Computed values

optB88-vdW//rev-vdW-DF2 run on CH3CH(CH3)OH(ads) → CH3C(CH3)OH(ads) + H(ads) on the Ir(111) surface (remark: the same calculation in rev-vdW-DF2 missed its lab check) finished: activation energy (E_a) relative to the adsorbed reactant state = 0.86 eV, apparent activation barrier, referenced to the gas-phase reactant = -0.05 eV
r2SCAN+rVV10 on rev-vdW-DF2 geometries run on clean Mo(110), ordered monolayer of the alcohol C12H26O (R-OH → RO* + ½ H2, R = dodecyl), 3.58 molecules per nm², 1 per cell (remark: this kind of calculation missed its lab check; such changes were mostly too negative) finished: work function change upon coating = -1.73 eV
r2SCAN+SOC + Boltzmann transport with a constant mean free path run on B2 HfRu, r2SCAN structure (remark: the same calculation in r2SCAN missed its lab check) finished: n_H(295 K) from the magnitude of the mean Hall coefficient = 1.51 ×10²² cm⁻³, ratio of Hall mobility to mean free path (in nm) at 295 K = 1.72 cm² V⁻¹ s⁻¹
r2SCAN run on α-quartz silicon(IV) oxide, C–vacancy complex (C_Si–V_Si), charge -4, C1 symmetry, atom: the defect's C, with 3 O as neighbours (remark: the structure may be metastable in r2SCAN) finished: on-site force constant along the stiffest axis (all other atoms fixed) = 94.9 eV/Å², middle eigenvalue of the on-site force-constant matrix with all other atoms held fixed = 50.5 eV/Å², on-site IFC (softest axis, other atoms fixed) = 17.6 eV/Å²
CCSD(T)//ωB97X-D3(BJ) run on dissociative electron capture by gaseous TaI3 to give TaI2⁻ and atomic iodine (remark: not checked against measurements; includes a large, rough spin-orbit shift; a ground state's spin is unsure) finished: thermodynamic threshold energy at 0 K = 1.40 eV
rev-vdW-DF2 run on reaction Ti(CH3CH(CH2)CH3)(N(CH3)2)2Cl* → Ti(CH3C(CH2)CH3)(N(CH3)2)2Cl* + H* on Al-terminated γ-TiAl(110) (remark: this method puts whole depositions too far uphill) finished: Δ_rE for separately adsorbed species = 0.06 eV
HSE06 run on ordered Hf0.5Zr0.5O2 [Pc], Pd diffusing interstitially, an ordered alloy, path: the lowest for long-range travel along one line, charge 0 (remark: not checked against measurements) finished: migration energy ΔE_m = 0.91 eV
ωB97X-D3(BJ) run on insertion In(CH3)3(g) + SiCl2(g) → In(SiCl2CH3)(CH3)2(g) finished: Hirshfeld partial charge on In in the reaction product = 0.50 e, Hirshfeld partial charge on Si in the reaction product = 0.20 e
ωB97M-V//ωB97X-D3(BJ) run on gaseous GaMe(NH2)2, name: diamido(methyl)gallium (remark: not checked against measurements; the ion is at best metastable) finished: adiabatic electron affinity E_ea = -0.38 eV, E(neutral) − E(anion) at the anion's equilibrium geometry = 0.30 eV
r2SCAN-D4//ωB97X-D3(BJ) run on gas-phase dissociative electron attachment e⁻ + C5Me5 → C9H12⁻ (SMILES CC1=C(C)C(C)=C(C)[C]1) + CH3, parent molecule: pentamethylcyclopentadienyl radical (remark: not checked against measurements) finished: thermodynamic threshold energy at 0 K = 2.92 eV
r2SCAN-D4/SMD//B3LYP-D4 run on the aqueous oxidation of the Si-H bond of Si(SiH3)(PH2)(OH)-H (a cluster model of silicon with phosphorus) by HO2⁻, 3 further explicit waters, etchant at 1 mol/L, multistep oxidation (remark: this method missed its lab check) finished: free energy of the pre-reaction complex with respect to the isolated reactants at 25 °C = -15.5 kJ mol⁻¹, ΔG_TS1 relative to the sum of the isolated reactants (Si–O bond making, T = 25 °C) = 13.3 kJ mol⁻¹, free energy ΔG of the reaction intermediate referenced to infinitely separated reactants (adduct, 25 °C) = -10.2 kJ mol⁻¹, ΔG(TS2) vs. separated reactants (O–H formation, Si–H and O–O scission, H transfer, 25 °C) = 3.8 kJ mol⁻¹, Gibbs free energy of the product complex relative to the separated reactants at 25 °C = -456.1 kJ mol⁻¹
transition-state theory on r2SCAN+rVV10 run on clean W(110), reaction [C3H8N]* + Hf(NMe2)4 → NMe2* + [C3H8N]Hf(NMe2)3* (Hf(NMe2)4 = tetrakis(dimethylamido)hafnium) at a full inhibitor layer of trimethylamine (bound by NMe3 → C3H8N* + ½ H2; 3.4 per nm²), 1.48 nm² cell, gas at 10 Pa (remark: not checked against measurements; a structure isn't fully relaxed; from a constrained structure, not a true saddle; with estimated vibrations) finished: log10(A / s⁻¹) for the reaction from the adsorbed state at 250 °C = 8.5, decadic logarithm of the rate coefficient in s⁻¹ for reaction out of the adsorbed state at 250 °C = -15.2
HSE06 on r2SCAN+rVV10 geometries run on sphalerite-type Al0.83Sc0.17N with Ga occupying 8.33% of the cation sublattice, stress-free, one quasi-random Al36Sc8Ga4N48 cell (remark: this method missed its lab check) finished: theoretical band-gap energy (counting any defect levels) = 4.32 eV
ωB97X-D3(BJ) run on gas-phase proton-transfer reaction AlH(CH3)2 + HCOOH → Al(HCOO)(CH3)2 + H2 finished: new Al–O bond length in the first product = 1.94 Å, Mayer bond index for the Al-O bond formed in the first product = 1.17, Hirshfeld partial charge on the Al atom of the first product = 0.56 e, d(H–H) of the new bond in the second product = 0.76 Å, MBO of the newly formed H–H bond in the second product = 1.00
PBEsol ΔSCF on r2SCAN+rVV10 geometries run on bare Rh(111), Cl atom (in AlCl2; bonded to Al, and to Rh of the surface) of the adsorbed product of the step AlCl3 → AlCl2* + Cl*, coverage 1.01 per nm² (remark: not checked against measurements; the product may have lower forms) finished: Cl 2p3/2 BE shift (after adding the work function of the surface without adsorbates, reference: Cl attached to Al in AlCl3 vapor) = -2.70 eV
r2SCAN-D4//ωB97X-D3(BJ) run on dissociative electron attachment to gas-phase TiF3(OH) forming OH⁻ and TiF3 (remark: not checked against measurements) finished: thermodynamic threshold energy at 0 K = 3.15 eV
CCSD(T)//ωB97X-D3(BJ) run on gas-phase dissociative electron attachment e⁻ + AlMeI → AlI⁻ + CH3 (remark: not checked against measurements) finished: thermodynamic threshold energy at 0 K = 0.99 eV
r2SCAN+rVV10 run on amorphous InGaZnO4 bearing 6.9 OH per nm², with adsorbed InCl3, coverage 0.86 per nm², intact (remark: partly dissociated, with a bond stretched by over 18%; one small patch, and a learned potential made the glass; the surface is metastable, as it has a lower form; a bond of the surface opens) finished: length of the shortest adsorbate-to-surface Cl-In bond = 2.50 Å, length of the shortest adsorbate-to-surface In-O bond = 2.07 Å, shortest O-H···Cl hydrogen bond length, from surface H to acceptor Cl = 2.32 Å, largest change in In-Cl bond length on adsorption = 0.456 Å
HSE06//r2SCAN+rVV10 run on initially bare Si(100), with buckled dimers (p(2×2)), after adsorbing 5.1 Cl per nm², removal of one surface atom as SiCl4(g), 1.18 nm² cell (remark: not checked against measurements; an upper bound) finished: E_removal (easiest site found, any ligands from the surface) = 5.45 eV
PBEsol on rescaled r2SCAN geometries run on copper (Cu) [Fm-3m], freestanding 0.72 nm thick membrane with (100) surface orientation, made, 4 atomic layers, with 7.8 N atoms/nm² adsorbed in an ordered layer on the top face, 300 K, current along [011] (remark: not checked against measurements) finished: ballistic Landauer conductance per width = 5.19 G₀/nm, ballistic conductance per unit cross-sectional area = 0.565 ×10¹⁵ S/m², area-normalized ballistic conductance relative to bulk = 0.477, relative conductivity σ/σ_bulk (constant-τ approximation, same τ for both) = 0.336, ballistic conductance normalized to the clean-film value in the same crystallographic direction = 0.457
r2SCAN ΔSCF on r2SCAN+rVV10 geometries run on a-Si3N4 with 4.3 NH2/nm² and 4.3 NH/nm², surface N atom (bonded to H and Si, and to Hf of the adsorbate; 0.8 Å below the adsorbate-free surface's top heavy atom) beside the adsorbed product of the step N-H* + Hf(NMe2)4 → N-Hf(NMe2)3* + HNMe2, coverage 0.86 per nm² (remark: its lab check passed, but had no case like this; one small patch, and a learned potential made the glass; the surface is metastable, as it has a lower form; the product may have lower forms) finished: N 1s XPS binding energy referred to the vacuum level of the surface before adsorption and calibrated to a single measured peak = 401.10 eV, N 1s BE shift from the substrate signal = 0.09 eV, N 1s initial-state shift vs. the substrate line = 0.05 eV, N 1s XPS shift due to final-state effects, measured from the substrate's own peak = 0.04 eV
r2SCAN+rVV10 run on Ru(acac)3 adsorbed on amorphous Al2O3 with 7.2 OH per nm², coverage 0.45 per nm², intact (remark: partly dissociated, with a bond stretched by over 18%; one small patch, and a learned potential made the glass; the surface is metastable, as it has a lower form; a bond of the surface opens) finished: length of the shortest adsorbate-to-surface Ru-O bond = 2.08 Å, length of the shortest adsorbate-to-surface O-Al bond = 1.82 Å, min. d(H···O), H-bond with surface O-H as the donor = 1.75 Å, largest change in Ru-O bond length on adsorption = 2.478 Å, largest change in C-O bond length on adsorption = 0.012 Å
HSE06 run on wurtzite gallium mononitride, Li on the Ga site (Li_Ga), charge -2 finished: minimum principal value of the onsite force-constant tensor Φ_ii of the lithium atom = 5.3 eV/Å², on-site force constant of Li along the intermediate principal axis = 5.9 eV/Å², largest eigenvalue of the on-site force-constant matrix of Li = 5.9 eV/Å²
r2SCAN+rVV10 run on amorphous ZrO2, reaction Zr-O + H2 → Zr-H + H-O of one molecule with one Zr-O bond, at one 2.01 Å bond picked for a low transition state, with the attacked Zr bonded to 7 O, and the leaving O to 2 Zr at an angle of 150° to the bond, in the product (remark: a learned potential made the glass; other bonds change too; the attacked bond doesn't fully break) finished: Zr(attacked)–O(leaving) distance = 2.22 Å, internuclear distance r between the target zirconium and the molecule's hydrogen atom that attacks it = 1.95 Å, H–H separation between the attacking and transferring atoms of the molecule = 2.13 Å, O···H distance (leaving atom to transferred atom) = 0.98 Å